hybrid DFT (HSE06) run on Lu4Al2O9 (P21/c) finished: theoretical bandgap = 5.77 eV
hybrid DFT (HSE06) run on orthorhombic Ba2Pa2O7 (Imma, orthorhombic) finished: theoretical bandgap = 4.81 eV
hybrid DFT (HSE06) run on Ca8AuSb5 (I-4) finished: theoretical bandgap = 1.08 eV
GW (G₀W₀@r²SCAN) run on rhombohedral Ga3VO7 (R3m, rhombohedral) finished: theoretical bandgap = 5.82 eV